First-principles data

GeTeS (I212121) by r2SCAN+rVV10 → density 4.41 g/cc, signed distance to the hull of all other phases (positive above) 36 meV/atom, cohesive energy of the solid 3.40 eV per atom [lab value: GeTeS (α): density 5.1 g/cm³]
Zr7O8N4 (P1) by HSE06 → E_form -2.89 eV per atom
FeCrV2O8 (P1) by r2SCAN+U → density 4.56 g/cc, signed distance to the hull of all other phases (positive above) 82 meV/atom
Na2GeS3(010) surface (Cmc21) by r2SCAN → γ_surf 0.30 J m-2
BaAuP(10-11) surface (P63/mmc) by r2SCAN+rVV10 → γ_surf 0.84 J m-2
AlIrO3 (Pc) by r2SCAN → E_form -1.96 eV per atom
CoMnTe (F-43m) by r2SCAN → total magnetic moment per atom 1.33 μ_B/atom
MnNb2N3 (C2/m) by r2SCAN → total magnetic moment per atom 0.00 μ_B/atom
Ba3RhSe5 (P21/m) by r2SCAN → density 5.37 g/cc, signed distance to the hull of all other phases (positive above) 48 meV/atom, cohesive energy of the solid 4.40 eV per atom, density of states at the Fermi level 0.26 per eV per atom
Ta2VN5 (P-1) by r2SCAN → total magnetic moment per atom 0.00 μ_B/atom
Cr6CN3(11-23) surface (R3), without spin polarization by PBEsol → γ_surf 2.36 J m-2
Ru2SiO6 (P-421m) by r2SCAN → density 6.25 g/cc, signed distance to the hull of all other phases (positive above) 83 meV/atom, cohesive energy of the solid 5.53 eV per atom, density of states at the Fermi level 0.25 per eV per atom